Simulation summary

| compound | space group | theory | result |
|---|---|---|---|
| CdGeAs2N4 | P21 | r2SCAN+rVV10 | ρ_calc 5.46 g/cc; energy relative to the most stable decomposition products 237 meV/atom; crystal binding energy relative to isolated atoms 3.73 eV atom⁻¹ |
| BiIn16V15O64 | P1 | HSE06 | calculated band gap 3.41 eV |